At the optB88-vdW//rev-vdW-DF2 level, RuH₂(a) → RuH(a) + H(a) on RuAl(110)-Al/Ru (remark: the same calculation in rev-vdW-DF2 missed its lab check) shows a barrier height from the adsorbed reactant to the transition state of 0.26 eV.